slab model of the tetragonal ZrO$_2$ (001) surface (P42/nmc, free-standing, 6 cation layers), indexed on a 3.6 × 3.6 × 5.2 Å cell, with 4 H2O taken up on each face per 26 Å² cell by r2SCAN on r2SCAN+rVV10 geometries (remark: not checked against measurements; it may have no barrier to the lower form; some molecules are loosely bound and turn easily; sensitive to the arrangement of H; only metastable) → magnitude of the difference between its faces' vacuum levels 0.02 eV